DFT results

Calculations on the (112) surface plane of Cu₃SbTe₄ in I4̄2m with the study of adsorption in HSE06+D4 (starting from r2SCAN+rVV10's structures) (remark: on one of two sides that nearly tie) yield an O adsorption energy (HSE06+D4) of 2.18 eV, a S adsorption energy (HSE06+D4) of 0.72 eV and a HSE06+D4 adsorption energy difference (O minus S) of 1.467 eV.